Simulation summary

Task: estimate the RPBE//rev-vdW-DF2 result for the reaction Al(CH3CH(CH2)CH3)3* → Al(CH3CH(CH2)CH3)2* + CH3CH(CH2)CH3* on Al/Ni-terminated NiAl(110) precovered with 1.8 dmap per nm² (1.64 nm² cell, dmap: 1-dimethylamino-2-propoxide) (remark: the layer rearranges into a higher form than its reference, and a lower one may exist; the search may have missed a lower arrangement of the layer; the reactant is unbound in this method, so this means little).
Answer: barrier height from the adsorbed reactant to the transition state 2.26 eV

Q: What does B2GP-PLYP-D3(BJ)//ωB97X-D3(BJ) give for the gas-phase dissociation S(NEt2)2 → S(NEt2) + NEt2 (remark: not checked against measurements)?
A: The 0 K bond dissociation energy is 1.91 eV.

Q: What does RPBE at r²SCAN's lattice give for As on Si's site next to Mg on Si's site in 4H-SiC (P63mc) (4H polytype, charge -1, C1 symmetry, local vibrational mode: the 2nd highest of 5, mostly of atoms other than the defect's Mg, in a phonon gap) (remark: its lab check passed, but had no case like this; the structure may be metastable in r2SCAN)?
A: The ω_harm is 701 cm^-1.

Q: What does r2SCAN give for a free-standing 1.08 nm thick (0001) film of Os (P63/mmc) (5 atomic layers, with 7.7 O atoms/nm² adsorbed in an ordered layer on the top face) (remark: not checked against measurements)?
A: The E_ads per O atom (vs. ½ O2, negative = exothermic, ZPE excluded) is -2.71 eV.

Q: What does r²SCAN molecular dynamics give for one impact of a neutral 25 eV Ar atom on amorphous SiO2 with 4.1 Si-CH3 per nm² (incident along the normal, aimed at a point 0.1 Å from the middle of the widest gap between the top atoms, on a line that passes 1.83 Å from O 1.7 Å below the top and 1.53 Å from O 2.5 Å below the top, slab at 0 K) (remark: not checked against measurements; a longer run might end differently; one trajectory, not a mean; a learned potential made the glass)?
A: The number of slab bonds that remain broken is 0.00.

Task: estimate the PBEsol on HSE06 geometries result for Cu at an interstitial site paired with Hf-site Si in monoclinic hafnium(IV) oxide (charge 0, spin 1/2, about C1 symmetry, nucleus: Cu with 5 O at 2.02 to 2.23 Å, 1 Si at 2.16 Å and 2 Hf at 2.71 to 2.81 Å, part of the defect and with the most spin) (remark: transition-metal guests' couplings missed their lab check; the orbital term is left out, and may be large).
Answer: anisotropic part (A∥ − A_iso)/2 of the ⁶³Cu hyperfine interaction 137 MHz

Task: estimate the RPBE//rev-vdW-DF2 result for the reaction Ni(dmap)2(g) + 9/2 AlH3(N(CH3)3)(g) → NiAl3(s) + 3/2 AlH2(dmap)(g) + 1/2 Hdmap(g) + 9/2 N(CH3)3(g) + 5 H2(g) (Hdmap: 1-dimethylamino-2-propanol, dmap: 1-dimethylamino-2-propoxide) (remark: this method missed its lab check, putting depositions too far uphill).
Answer: electronic reaction energy ΔEr -4.64 eV, reaction free energy at 200 °C with each gas at 1 bar -8.57 eV, reaction free energy at 300 °C with each gas at 1 bar -9.34 eV and reaction free energy at 400 °C with each gas at 1 bar -10.11 eV

Q: What does r2SCAN give for an O atom (bonded to 1 In and 3 Zn; 3.38 Å from the defect) at an O vacancy (charge +2; the missing O was bonded to 1 In, 1 Ga and 1 Zn; nearest metals Zn at 2.7 Å, Zn at 2.7 Å, Ga at 2.8 Å, In at 3.1 Å and Ga at 3.6 Å) in non-crystalline In–Ga–Zn oxide with [In]:[Ga]:[Zn] = 2:1:2 (remark: such values missed their lab check; a learned potential made the glass; includes a lasting rearrangement of the glass)?
A: The ¹⁷O C_Q is -2.89 MHz and the quadrupolar asymmetry parameter ηQ is 0.33.

Task: estimate the r²SCAN+rVV10 result for the reaction Si-H* + Sb(OEt)3 → Si-Sb(OEt)2* + EtOH (ligand exchange on a hydrogen-ended surface) on Si(100)-(2×1)-H with singly H-terminated dimer atoms (1.18 nm² cell).
Answer: product-state bond length of the newly formed Sb–Si bond 2.62 Å

Task: estimate the rev-vdW-DF2 result for AlH(CH3)2 on the Al/Co-terminated (110) surface of CoAl at an initial CH2CHCH2 coverage of 3.3 nm⁻² (0.91 nm² cell) (remark: this method missed its lab check on clean surfaces).
Answer: adsorption energy, with more negative values meaning stronger binding -2.39 eV

Task: estimate the HSE06 on r²SCAN geometries result for an O atom (bonded to 3 Ga at 1.84 to 1.92 Å) in amorphous gallium zinc oxide with an atomic Ga:Zn ratio of 5:1 (defect-free, quenched sample 8) (remark: such values missed their lab check; a learned potential made the glass).
Answer: ¹⁷O C_Q 5.36 MHz

Q: What does HSE06 ΔSCF on r²SCAN geometries give for Al-site Y paired with Al-site Ge in aluminium nitride (AlN) (charge +1, atom: N with 1 Ge at 1.84 Å, 2 Al at 1.88 to 1.90 Å and 1 Y at 2.19 Å, 1.8 Å from the defect) (remark: such values missed their lab check)?
A: The N 1s binding energy shift with respect to the pristine bulk is 0.70 eV.